First-principles data

Calculations on the (010) surface of monoclinic Al2 Cu1 (P2_1/m, no. 11) (film thickness 7.0 Å) with r2SCAN+D4 (remark: doubtful) yield a density of states within about 0.2 eV of the Fermi energy of 0.289 states/eV per atom.

Calculations on the (10-10) surface of rhombohedral Ga3 Rh4 Sc1 (R-3m, no. 166) (film thickness 3.7 Å) with r²SCAN (remark: doubtful) yield a density of states within about 0.2 eV of the Fermi energy of 0.665 states/eV per atom.

Calculations on the (11-20) surface of trigonal Ag1 Cu2 (P-3m1, no. 164) (film thickness 5.4 Å) with PBEsol (remark: doubtful: the k-mesh, or the interpolation on it, may be too coarse) yield a density of states within about 0.2 eV of the Fermi energy of 0.349 states/eV per atom.

With HSE06, we obtain for monoclinic Ga2 La1 Sr1 (P2_1/m, no. 11) a density of states within about 0.2 eV of the Fermi energy of 0.463 states/eV per atom.

Calculations on the (10-10) surface of Ni3Sn-type UPt3 (film thickness 9.8 Å) with r²SCAN (remark: doubtful: the cell isn't fully relaxed) yield a density of states within about 0.2 eV of the Fermi energy of 0.883 states/eV per atom, a spin polarization near EF of 47.19 % and a largest atomic spin magnetic moment of 2.149 μ_B.

Calculations on the (100) surface of tetragonal Cu2 Hf1 Pd5 (I4/mmm, no. 139) (film thickness 4.0 Å) with r²SCAN yield a density of states within about 0.2 eV of the Fermi energy of 0.210 states/eV per atom.

With PBEsol, we obtain for rhombohedral Cu2 Sn3 (R-3c, no. 167) a density of states within about 0.2 eV of the Fermi energy of 0.410 states/eV per atom.

Calculations on the (010) surface of orthorhombic Au1 In2 Pd8 (Immm, no. 71) (film thickness 10.6 Å) with PBEsol yield a density of states within about 0.2 eV of the Fermi energy of 0.813 states/eV per atom.

With HISS, we obtain for SrCu3 (P63/mmc) a density of states within about 0.2 eV of the Fermi energy of 0.309 states/eV per atom.

Calculations on the (100) surface of tetragonal Pd3 Ti1 (I4/mmm, no. 139) (film thickness 7.7 Å) with LDA yield a density of states within about 0.2 eV of the Fermi energy of 0.637 states/eV per atom.

With HSE06, we obtain for cubic Cu1 Mg1 Ni1 Sc1 (F-43m, no. 216) a density of states within about 0.2 eV of the Fermi energy of 0.545 states/eV per atom and a mean magnitude of the group velocity on the Fermi surface of 6.578 10⁵ m/s.

With PBEsol, we obtain for tetragonal Rh1 Ti2 W1 (P4/mmm, no. 123) a density of states within about 0.2 eV of the Fermi energy of 0.666 states/eV per atom, a mean magnitude of the group velocity on the Fermi surface of 3.895 10⁵ m/s, a GH of 78.21 GPa, an E_VRH of 208.7 GPa, an elastic stiffness c11 of 291.3 GPa and an elastic stiffness c12 of 198.9 GPa.

With r²SCAN, we obtain for the (110) surface of tetragonal Ag1 Hf1 Zr2 (P4/mmm, no. 123) (film thickness 4.4 Å) a density of states within about 0.2 eV of the Fermi energy of 1.112 states/eV per atom.

Calculations on the (11-20) surface of CaZn (R-3m) (10.9 Å film) with r²SCAN yield a density of states within about 0.2 eV of the Fermi energy of 0.912 states/eV per atom.

Calculations on the (100) surface of Hf4RhPd (Cmmm) (9.2 Å film) with r2SCAN+SOC yield a density of states within about 0.2 eV of the Fermi energy of 0.711 states/eV per atom.

With HSE12s, we obtain for hexagonal Ir3 V1 (P6_3/mmc, no. 194) a density of states within about 0.2 eV of the Fermi energy of 0.288 states/eV per atom.

With LDA, we obtain for the (100) surface of tetragonal Ag2 Au1 Sn1 (I-4m2, no. 119) (film thickness 8.6 Å) a density of states within about 0.2 eV of the Fermi energy of 0.349 states/eV per atom.

Calculations on the (100) surface of tetragonal Ag2 Rh1 Zr1 (I4/mmm, no. 139) (film thickness 5.7 Å) with PBEsol yield a density of states within about 0.2 eV of the Fermi energy of 0.685 states/eV per atom.

With r²SCAN, we obtain for the (10-11) surface of hexagonal Ge6 Hf1 Ni6 (P6/mmm, no. 191) (film thickness 7.6 Å) a density of states within about 0.2 eV of the Fermi energy of 0.740 states/eV per atom.

With PBEsol, we obtain for the (11-20) surface of InSnSb (P63mc) (8.5 Å film) a density of states within about 0.2 eV of the Fermi energy of 0.338 states/eV per atom.

Calculations on the (100) surface of orthorhombic Ca1 Mn2 N1 P1 (Cmcm, no. 63) (film thickness 7.1 Å) with HSE06 yield a density of states within about 0.2 eV of the Fermi energy of 0.168 states/eV per atom and a largest atomic spin magnetic moment of 3.469 μ_B.

With HSE06, we obtain for a (100) film of Ag4Al3 (about 11 Å thick ({211} on the underlying cubic axes), with Hg for the outermost Ag) (remark: doubtful) a density of states within about 0.2 eV of the Fermi energy of 0.253 states/eV per atom.

Calculations on the (100) surface of Fe3Ir8 (C2/m) (8.1 Å film) with PBEsol+SOC yield a density of states within about 0.2 eV of the Fermi energy of 1.276 states/eV per atom, a largest atomic spin magnetic moment of 2.710 μ_B and a maximum absolute local orbital moment of 0.105 μ_B.

With PBEsol, we obtain for a (101)-oriented film of Mg2 Pd1 Sn2 (film thickness ~9 Å, plane indexed on the ordered lattice, In replacing the outermost Mg atoms) a density of states within about 0.2 eV of the Fermi energy of 0.346 states/eV per atom.